Calculated properties

BeAu₂SiC₂ (P6̄m2), same cell size and shape as BeAg₂SiC₂ by rev-vdW-DF2 → mean nearest-neighbour distance 2.083 Å, ⟨dNN⟩ (Au site, 6-fold coordination) 2.676 Å
WMoS2Te2 (P-6m2), +4.5% biaxial strain in the (0001) plane by PET-OMat-S+D3(BJ) (machine-learned potential) → volume 21.8 Å³/atom
indium gallium phosphide InGa₅P₆ (Cm) by GW (G0W0@PBE) → calculated lowest direct bandgap 1.845 eV
InBSF₄ (F4̄3m) by LAK (remark: doubtful) → DOS near EF (about ±0.2 eV) 0.042 states/eV per atom